Calculated properties

oxygen vacancy near the a-ZrO2/a-Al2O3 interface, 0.6 Å into the amorphous ZrO2 from interface 2, at a site bonded to 1 Al + 3 Zr by HISS (remark: one site in one model; shallow levels aren't counted; a nearby site is lower; a lower state of another sort isn't counted; a lower structure may be missing) -> equilibrium charge state for EF = E_VBM of a-ZrO2 2 e, thermodynamically stable charge state for EF at the a-ZrO2 CBM 0.00 e
an O vacancy near the interface of amorphous ZrO2 on amorphous SiO2, 3.1 Å into the amorphous SiO2 from interface 1, at a site bonded to 2 Si by HSE06 (remark: one site in one model; shallow levels aren't counted) -> equilibrium charge state for EF = E_VBM of a-ZrO2 2 e, thermodynamically stable charge state for EF at the a-ZrO2 CBM 0.00 e